When Sb substituting for Nb in TaNbC2 in P-3m1 (25% Sb) is calculated with DFT (PBE), the DOS within ~0.4 eV of E$_{F}$ is 0.367 states/eV per atom.